Calculated properties

r2SCAN+rVV10 run on BaMgS₂ (P4/nmm) finished: mean net atomic charge of Ba from Bader analysis = 1.51 e, mean net atomic charge of Mg from Bader analysis = 1.68 e, mean net atomic charge of S from Bader analysis = -1.59 e